CoFeReTi(110) slab (space group P4mm), thickness t = 8.3 Å by PBEsol => magnetic moment 0.4 Bohr magnetons per atom
cubic cesium hexafluoroaluminate(110) slab, thickness t = 13.0 Å by LDA => E_vac − E_VBM 6.7 eV
ordered ZnTe₀.₂₅Se₀.₇₅ (space group P4̄3m), neutral Zn_Se, 32-atom supercell, referenced to the pure elements by MACE-MPA-0 (machine-learned potential) => defect formation enthalpy ΔHf 3.1 eV
Ni₅Hf (space group F4̄3m), neutral Cᵢ, supercell of 24 atoms by PBEsol => maximum host-atom displacement Δr_max 0.415 Å
silver chromium disulfide(112̄0) slab (space group R3m), thickness t = 3.5 Å by PBE => mean NN distance 2.325 Å, height difference between the highest and lowest nuclei in the film 2.157 Å, minimum nearest-neighbour distance 2.263 Å
SnSb2Te4 (space group R-3m), sheet, 2 layers by LDA => CBM depth below vacuum 4.5 eV
AgInGe2O6 (space group R-3) by AM05 (remark: doubtful: it includes the strain energy of another functional's geometry) => enthalpy of formation -1.2 eV/atom
Mg2CdO3 (space group P21/m) by SevenNet-l3i5+D3(BJ) (machine-learned potential) => K0 151 GPa
titanium diselenide, Sc_Ti in a sheet, doped with 8.33% scandium by GFN1-xTB (tight binding) => density of electronic states g(E) within roughly 0.4 eV on either side of the Fermi level 1.091 states/eV per atom
ordered Zr₀.₅Ti₁.₅CrN₃ (space group P2/m), C_N (next to 4 Cr and 2 Ti), doped with 16.7% carbon by HSE06 (remark: doubtful) => cell spin magnetic moment 4.081 μ_B, largest local magnetic moment (spin contribution) 2.618 μ_B
TaVO5 (space group P21/m), (010) surface, 5.6 Å film by PBE => surface energy γ 0.4 J/m²
Ga4PAs3 (space group Cm), (010) surface, 8.0 Å film by PBEsol => E_vac − E_VBM 5.1 eV
aluminum nitride(112̄0) slab, thickness t = 6.3 Å by HSE06@PBE => calculated bandgap energy 4.0 eV; vs experiment: bulk AlN (wurtzite, P63mc): band gap 6.2 eV (300 K, direct)
Ru3Rh (space group Pm-3m) by r²SCAN => density of electronic states g(E) within roughly 0.4 eV on either side of the Fermi level 0.992 states/eV per atom, shear modulus (VRH average) 215.4 GPa, polycrystalline Young's modulus (Hill) 528.5 GPa, maximum zone-centre phonon frequency ω_max of the modelled cell 173.8 cm⁻¹, νH 0.227, longitudinal wave velocity of the polycrystalline aggregate 7.006 km s⁻¹
Pt₃MgN₃F₃ (space group Pm) by PET-MAD-S 1.6 (machine-learned potential) => enthalpy of formation -0.6 eV/atom
TlMg₂Ba(110) slab (space group Fm3̄m), thickness t = 5.4 Å by PBEsol => surface energy γ 0.4 J/m²